DFT results

Within r2SCAN, a bismuth-on-titanium substitution (BiTi) in titanium orthosilicate (TiSiO₄) (space group No. 5) (1 in every 6 substituted) is found to have a M_tot per cell of 1 μB and a largest on-site spin moment of 0.264 μB.
Within PBE+D3(BJ), a neutral Ba vacancy in cubic BaSnO3 (space group Pm-3m) (35-atom cell) is found to have a M_tot per cell of 1.986 μB and a largest on-site spin moment of 0.104 μB.